DFT (r2SCAN) gives a neutral missing iridium atom (VIr) (site 2 of 2) in HfMnIr2 (Pmmm, #47) (32-atom supercell, elemental reference states) a formation enthalpy of 2.50 eV.
DD-r²SCANH gives a neutral oxygen interstitial (O_i) in Cd2GeSe4 (I-4, #82) (supercell size: 35 atoms) a calculated largest energy gap near the Fermi level of 2.228 eV and a calculated energy gap between occupied and unoccupied states of 2.228 eV.
WC gives TiW2AgAl5(010) (Fmm2, #42) (13.5 Å slab) (remark: doubtful: it includes the strain energy of another functional's geometry) a γ_surf of 1.88 J/m².
DFT (r2SCAN) predicts that VNiGe(001) (Pnma, #62) (7.0 Å slab) has a γ_surf of 2.15 J/m².
mBEEF gives a neutral missing indium atom (VIn) (next to 4 As) in In2Ga2PAs3 (P3m1, #156) (32-atom supercell, elemental reference states) (remark: doubtful: it includes the strain energy of another functional's geometry) a formation enthalpy of 3.23 eV.
hybrid DFT (HSE06) predicts that a cobalt-on-mercury substitution (CoHg) in cinnabar-type HgO (8.33% Co doping) has a calculated energy gap between occupied and unoccupied states of 1.492 eV, a total spin magnetic moment of the cell of 3 Bohr magnetons and a largest single-site spin moment (m_max) of 2.669 Bohr magnetons.
DFT (r2SCAN) gives MgCd3HgSeTe4 (Cm, #8) a bulk modulus K of 41 GPa.
DFT (PBEsol) gives Ag2TeI4 (I4/m, #87) a calculated energy band gap of 1.46 eV.
WC predicts that InAlO3 (Pnma, #62) (remark: doubtful: it includes the strain energy of another functional's geometry) has a formation energy from the elements of -2.33 eV per atom.
DFT (r2SCAN) gives Ir4Pt4Cu5Ni (P1, #1) an average distance from Ni to its 12 nearest neighbors of 2.661 angstrom.
rev-vdW-DF2 gives a neutral Al interstitial in La2Ir3CuAl4 (C222) (30-atom cell, from the pure elements) (remark: doubtful: it includes the strain energy of another functional's geometry) a formation enthalpy of 1.64 eV.
hybrid DFT (HSE06) predicts that LaIrSb(10-10) (P-62m, #189) (12.9 Å slab) has a D(E) averaged from about 0.2 eV below to about 0.2 eV above E_F of 0.393 states/eV per atom.
r²SCAN+rVV10 gives a cobalt-on-platinum substitution (CoPt) (6-fold site) in CaCu5-type SrPt5 (1 in every 30 substituted) (remark: doubtful) a total spin magnetic moment of the cell of 2.054 Bohr magnetons.
DFT (PBEsol) predicts that La2CoNiO6(11-20) (R-3, #148) (5.4 Å slab) has a work function Φ of 5.12 eV.
hybrid DFT (HSE06) predicts that a neutral missing gallium atom (VGa) (site 3 of 3) in ordered GaAs0.8Sb0.2 (I-4m2, #119) (supercell size: 30 atoms) has a calculated energy gap between occupied and unoccupied states of 0.000 eV.
DFT (PBEsol) gives the (101) surface of V3Mo2Pd (P4/mmm) (8.7 Å film) a γ_surf of 2.81 J/m².
DFT (r2SCAN) gives In substituting for Al (site 3 of 4) in Ag2Cu3Al2 (P3m1) (25% In) a D(E) averaged from about 0.4 eV below to about 0.4 eV above E_F of 0.229 states/eV per atom.
MACE-MPA-0 (machine-learned potential) gives a neutral missing oxygen atom (VO) (site 2 of 8) in Al2TaNbO8 (Cm, #8) (36-atom supercell, elemental reference states) a formation enthalpy of 5.96 eV.
DFT (r2SCAN) gives PdSe (P4_2/mmc, #131) a formation energy from the elements of -0.36 eV per atom.
DFT (r2SCAN) gives Li substituting for Ag in Sr7Ag3 (P63mc) (8.33% Li) a unit-cell edge length a of 11.34 angstrom, a lattice parameter c of 7.374 angstrom, an average distance from the dopant site to its 6 nearest neighbors of 3.474 angstrom and a relative change in mean atomic volume of 1.161 %.
rMS-RPBEl predicts that a neutral Se vacancy (site 2 of 2) in TiPt2S2Se4 (P-3m1) (36-atom cell, from the pure elements) (remark: doubtful: it includes the strain energy of another functional's geometry) has a formation enthalpy of 1.43 eV.
N12-SX gives a film, in (11-20) orientation, of ScTlGeCl6 (thickness ≈ 10 Å, indices referred to the ordered cell, I substituted for the outermost Cl) an EA of 3.02 eV.
MACE-MPA-0 (machine-learned potential) gives Ba6NiAu (P-31c, #163) an isotropic shear modulus μ (Hill approximation) of 6.97 GPa, a Young's modulus E in the Hill approximation of 17.61 GPa, a stiffness matrix element C11 of 22.41 GPa, a stiffness matrix element C12 of 7.94 GPa, a stiffness matrix element C13 of 7.36 GPa and a stiffness matrix element C33 of 21.64 GPa.
hybrid DFT (HSE06) gives β-Co2P2O7(110) (10.0 Å slab) a valence band maximum below the vacuum level of 7.77 eV.